First-principles data

Compound & Space group & Case & Method & Highest principal long-wave refractive index & Energy of the single oscillator that stands for its dispersion [eV] \\
\hline
In4Al15BAs20 & P1 & - & r2SCAN+rVV10 with the gap of HSE06, with independent particles & 2.99 & 4.8 \\
ZB InP & - & - & r2SCAN with the gap of HSE06, with independent particles & 2.98 & 4.3 \\
tetragonal Cu$_{2}$K$_{2}$S$_{4}$Ti & P4$_{2}$/mcm, #132 & gap: HSE06 & r2SCAN+rVV10 with the gap of HSE06, with independent particles & 2.38 & 5.4 \\
BeThO3 & Pm-3m & - & r2SCAN with the gap of HSE06, with independent particles & 2.23 & 9.5 \\